Ag1 Cu2 P1 Se4 [I-42m], (110) facet
functional: DFT (r2SCAN)
remark: may be polar
surface energy: 0.38 J/m²